DFT results

When the initial uptake of tricarbonyl(trimethylenemethane)ruthenium with no inhibitor on H-terminated Si(100)-(2×1) (one H per dimer atom) vs. a-SiO$_2$ (4.1 OH/nm²) (gas-phase precursor at a pressure of 10 Pa) is calculated with transition-state theory on ωB97M-V//r2SCAN+rVV10 (no better than guessing on published processes) (remark: r2SCAN+rVV10 missed its lab check on sticking probabilities; first steps on ideal surfaces, not a film's selectivity; one patch of a glass that a learned potential made; the limits are for a further step that takes 1 s or no time; the reference surface relaxed to a lower form; the slab has a lower form; this approach missed its lab check on selectivity; uptake on H-terminated Si is rough), the lower limit of the log10 uptake rate ratio (H-terminated Si/SiO$_2$) at 350 °C is -6.3 and the upper bound on log10 of the ratio of the uptake rate on H-terminated Si to that on SiO$_2$ at 350 °C is -3.5.